Simulation summary

SevenNet-l3i5+D3(BJ) (machine-learned potential) gives CuAu-ordered GaInSb2 [P-4m2, no. 115] a softest optical mode frequency at q = 0 (negative if unstable) of 40.01 cm-1.

DFT (PBE) predicts that Zn3CdO4 [Amm2, no. 38] (+4.5% (001) biaxial strain, out-of-plane dimension fixed) has a softest optical mode frequency at q = 0 (negative if unstable) of 71.60 cm-1.

optB88-vdW predicts that cubic lithium antimonide has a softest optical mode frequency at q = 0 (negative if unstable) of 163.2 cm-1.

SevenNet-0 (machine-learned potential) predicts that Al2CuTi [P4/mmm, no. 123] has a softest optical mode frequency at q = 0 (negative if unstable) of 116.6 cm-1.

PET-MAD-S 1.6 (machine-learned potential) predicts that TiSi2-type Al2Ru (uniaxially strained by -1% along [100]) has a softest optical mode frequency at q = 0 (negative if unstable) of 129.6 cm-1.

DFT-LDA predicts that Al2PSb [P-4m2, no. 115] has a softest optical mode frequency at q = 0 (negative if unstable) of 97.65 cm-1.

PET-MAD-S 1.6 (machine-learned potential) predicts that VTiGe2 [Pmmm, no. 47] has a softest optical mode frequency at q = 0 (negative if unstable) of -37.00 cm-1.

PET-MAD-S 1.6 (machine-learned potential) predicts that MoSnTi2S8 [C2/m, no. 12] has a softest optical mode frequency at q = 0 (negative if unstable) of 63.14 cm-1.

DFT (PBE) gives Zr2NbO6 [Immm, no. 71] a softest optical mode frequency at q = 0 (negative if unstable) of 104.5 cm-1.

DFT (PBE) predicts that AlCd3 [P4/mmm, no. 123] has a softest optical mode frequency at q = 0 (negative if unstable) of 32.22 cm-1.

DFT (PBE) gives a two-dimensional structure of cadmium fluoride (ε = +3.2% along the shortest lattice translation, zero transverse strain) a softest optical mode frequency at q = 0 (negative if unstable) of 219.7 cm-1.

DFT-LDA gives Cd2STe [P-4m2] a softest optical mode frequency at q = 0 (negative if unstable) of 35.58 cm-1.

MACE-MPA-0 (machine-learned potential) predicts that MoTa5C6 [Cmmm, no. 65] has a softest optical mode frequency at q = 0 (negative if unstable) of 77.79 cm-1.

DFT (PBE) predicts that tetragonal zirconium oxysulfide [P4/nmm, no. 129] has a softest optical mode frequency at q = 0 (negative if unstable) of 161.0 cm-1.

r2SCAN meta-GGA predicts that CaF2-type cobalt disilicide (biaxial ε_∥ = -1.5%, (111) plane) has a softest optical mode frequency at q = 0 (negative if unstable) of 343.3 cm-1.

DFT (PBE) gives InAlN2 [P-4m2, no. 115] a softest optical mode frequency at q = 0 (negative if unstable) of 200.6 cm-1.

PET-OMat-S (machine-learned potential) predicts that a two-dimensional structure of tin monosulfide (in the unit cell of SnSe) has a softest optical mode frequency at q = 0 (negative if unstable) of 50.39 cm-1.

DFT (PBEsol) gives hcp zinc [P63/mmc, no. 194] (uniaxially strained by +1% along [0001]) a softest optical mode frequency at q = 0 (negative if unstable) of 74.51 cm-1.

r2SCAN meta-GGA gives a two-dimensional structure of WSSe a softest optical mode frequency at q = 0 (negative if unstable) of 203.2 cm-1.

DFT (PBEsol) predicts that 4H-zinc sulphide [P63mc, no. 186] (+1.6% (0001) biaxial strain, out-of-plane dimension fixed) has a softest optical mode frequency at q = 0 (negative if unstable) of 53.32 cm-1, a mean clamped-ion dielectric constant of 6.045 and an orientationally averaged refractive index in the long-wavelength limit of 2.459. As measured, unstrained ZnS (phase not stated) has an electronic permittivity of 5.2 (optical dielectric constant). As measured, unstrained ZnS (sphalerite, F-43m) has a refractive index of 2.368 (visible).

optB86b-vdW predicts that AlB2-type niobium diboride [P6/mmm, no. 191] has a softest optical mode frequency at q = 0 (negative if unstable) of 420.4 cm-1.

DFT (PBE) gives Sn2GeSi [P3m1] a softest optical mode frequency at q = 0 (negative if unstable) of 39.41 cm-1.

rVV10 gives NbNaS2 [P63/mmc, no. 194] a softest optical mode frequency at q = 0 (negative if unstable) of 56.34 cm-1.

DFT (PBE) predicts that hexagonal lanthana [P-3m1, no. 164] has a softest optical mode frequency at q = 0 (negative if unstable) of 97.42 cm-1.